First-principles data

BEEF-vdW run on Ga2Zn2Au7 [Imm2] (remark: doubtful: it includes the strain energy of another functional's geometry) finished: formation enthalpy = -0.07 eV/atom
MACE-MPA-0 (machine-learned potential) run on Ni4Pd3Cu3La2 [Cmmm] finished: formation enthalpy = -0.37 eV/atom